DFT results

surface decomposition of CH3CH2C* to CH3CHC* + H* on the Si termination of tetragonal-phase MoSi2(112)
functional: RPBE//rev-vdW-DF2
remark: not checked against measurements; the surface itself rearranges
Δ_rE for separately adsorbed species: 0.25 eV